We ran PBEsol on Ba1 Ca1 O6 Sr1 W1 (I-4) (remark: doubtful: the cell and its end members may not have kept one structure) and found that its ΔH_mix relative to Ba₂CaWO₆ (I4/m) and Sr₂CaWO₆ (I4/m) is 3.392 meV/atom.